Crystal; Space group; Case; Theory; Result
AlB3N4; Imm2; -; MACE-MPA-0+D3(BJ) (machine-learned potential); cell volume per atom 9.4 Å³ per atom
MoW2Si6; C222; under 16 GPa; DFT-PBEsol; "largest Mo–ligand distance in the first coordination shell 2.617 angstrom; relative change in volume ΔV/V_0 -5.903 %"